At the r²SCAN+U level, SrLaVO4 in Cc shows a calculated energy gap of 1.19 eV.

According to DFT-r2SCAN, CoV₄S₈ in P6₃/mmc has a calculated energy gap of 0.00 eV.